Calculated properties

* bond cleavage in Mo(NH)F6* yielding Mo(NH)F5* and F* on the Mo/N-terminated (001) facet of β-phase Mo2N: optB88-vdW//rev-vdW-DF2 (remark: the same calculation in rev-vdW-DF2 missed its lab check) forward activation barrier from the adsorbed reactant 0.14 eV
* reaction MoO2(acac)2* → MoO2(acac)* + acac* on Mo(321), acac: acetylacetonate: r²SCAN+rVV10//rev-vdW-DF2 (remark: the same calculation in rev-vdW-DF2 missed its lab check; the barrier may be far too high, as the path may not begin at the reactant's lowest pose; the saddle is mainly another motion than the bond's breaking) forward activation barrier from the adsorbed reactant 1.45 eV, apparent activation energy relative to the gas-phase reactant -6.18 eV
* Ti(NH2)F2* dissociation into TiF2* and NH2* on the N/Ti-terminated TiN(100) surface: RPBE//rev-vdW-DF2 forward activation barrier from the adsorbed reactant 1.34 eV
* reaction H2* → 2 H* on Si-terminated C54-TiSi2(111) precovered with 8.8 Si per nm², 1.36 nm² cell: optB88-vdW//rev-vdW-DF2 (remark: the same calculation in rev-vdW-DF2 missed its lab check on clean surfaces' barriers; DFT didn't follow the whole path) forward activation barrier from the adsorbed reactant 0.87 eV, reverse activation barrier from the separately adsorbed products 1.19 eV, apparent activation energy relative to the gas-phase reactant 0.80 eV